Calculated properties

MoI4* + Si* → MoI3* + SiI* on tetragonal MoSi2(112) (Si termination, precovered with 16.9 Si per nm²), 1.24 nm² cell by rev-vdW-DF2 (remark: the layer has a lower arrangement that the search missed; the barrier may be too high, as the path starts above the reactants' lowest state; the surface itself rearranges; the layer rearranges into a lower form than its reference) -> TS Mo···I distance (bond cleavage) 3.91 Å, I–Si distance in the transition state, forming bond 2.67 Å, ν_imag of the transition state (magnitude, slab frozen) 30 cm⁻¹, transition-state net Bader charge of the adsorbate -0.54 e, zero-point vibrational energy correction to the forward reaction barrier -0.01 eV